Calculated properties

Crystal & Space group & Functional & Atomic volume [Å³ per atom] \\
\hline
TiMnH & R3 & DFT (r2SCAN) & 11 \\